Crystal; System; Method; Remark; Gibbs energy of reaction at 25 °C [kJ/mol]; Electronic energy of reaction [kJ/mol]
aqueous reaction HF + [Si(OH)(BH3)(SiH3)2]⁻ → [SiF(OH)(BH3)(SiH3)]⁻ + SiH4; 1 M in pure H2O, no dissociation, no explicit solvent waters; ωB97M-V/SMD//B3LYP-D4; "ωB97M-V favors borates' fluorination far too much, to judge by measurements; the continuum hydrates HF too weakly; continuum solvation is poor at so high a charge"; -148.5; -141.9